Simulation summary

Compound, Case, Functional, Remark, Result
amorphous In-Ga-Zn-O (In:Ga:Zn = 1:3:6), "O atom (neighbours Zn at 1.86 Å (which has 3 O), Ga at 1.86 Å (4 O), Zn at 1.95 Å (4 O); 2.97 Å from the defect) at an O vacancy holding one H (charge +1; as H on metal; the missing O was bonded to 4 Zn; nearest metals Zn at 1.8 Å, Zn at 2.1 Å, Zn at 2.7 Å, Zn at 2.8 Å and Ga at 3.5 Å)", DFT-r2SCAN, such values missed their lab check; a learned potential made the glass, oxygen-17 quadrupolar coupling C_Q 4.23 MHz; EFG asymmetry parameter η 0.10
amorphous Ga-Zn oxide (Ga:Zn = 1:5), "O atom (bonded to 1 Ga and 2 Zn at 1.80 to 1.90 Å), defect-free, quenched sample 3", HSE06 on r2SCAN geometries, such values missed their lab check; a learned potential made the glass, oxygen-17 quadrupolar coupling C_Q 4.75 MHz
a-InGaO (In:Ga = 1:2), "O atom (bonded to 1 In and 3 Ga at 1.93 to 2.43 Å), pristine, quenched model 3", DFT-r2SCAN, "such values missed their lab check; a learned potential made the glass; the sign means little, as η is near 1", oxygen-17 quadrupolar coupling C_Q 2.86 MHz; EFG asymmetry parameter η 0.94
a-InGaO (In:Ga = 2:1), "O atom (bonded to 2 In and 2 Ga at 1.90 to 2.33 Å), pristine, quenched model 8", DFT-r2SCAN, such values missed their lab check; a learned potential made the glass, oxygen-17 quadrupolar coupling C_Q -1.95 MHz; EFG asymmetry parameter η 0.44
amorphous In-Ga-Zn-O (In:Ga:Zn = 1:1:4), "O atom (bonded to 3 Zn at 1.94 to 1.95 Å), pristine, quenched model 6", HSE06 on r2SCAN geometries, "such values missed their lab check; a learned potential made the glass; the sign means little, as η is near 1", oxygen-17 quadrupolar coupling C_Q 2.17 MHz
a-InZnO (In:Zn = 5:1), "O atom (neighbours In at 2.11 Å (which has 5 O), In at 2.23 Å (5 O), In at 2.30 Å (6 O), In at 2.31 Å (6 O); 2.41 Å from the defect) at interstitial H (charge -1; as H on metal; nearest metals In at 1.9 Å, In at 2.0 Å, In at 2.8 Å, Zn at 3.0 Å and In at 3.2 Å)", DFT-r2SCAN, such values missed their lab check; a learned potential made the glass; usually not the lowest form at this charge; includes a lasting rearrangement of the glass, oxygen-17 quadrupolar coupling C_Q -4.23 MHz; EFG asymmetry parameter η 0.42
a-InZnO (In:Zn = 1:3), "O atom (bonded to 2 In and 2 Zn; 3.81 Å from the defect) at interstitial H (charge +1; as a hydroxyl; nearest metals Zn at 2.4 Å, Zn at 2.4 Å, Zn at 2.6 Å, In at 2.6 Å and In at 2.9 Å)", HSE06 on r2SCAN geometries, "such values missed their lab check; a learned potential made the glass; the sign means little, as η is near 1", oxygen-17 quadrupolar coupling C_Q 1.97 MHz
a-InGaZnO₄, "O atom (bonded to 2 In, 1 Ga and 1 Zn; 2.53 Å from the defect) at an O vacancy holding one H (charge -1; as H on metal; the missing O was bonded to 2 In and 1 Zn; nearest metals In at 1.8 Å, In at 1.9 Å, Zn at 2.2 Å, Ga at 2.8 Å and Ga at 3.0 Å)", LAK on r2SCAN geometries, "such values missed their lab check; a learned potential made the glass; the structure isn't a minimum in HSE06; it may ionize in a larger cell; metals trap two of the electrons, and in HSE06 such forms are almost never as stable as charge +1", oxygen-17 quadrupolar coupling C_Q 2.87 MHz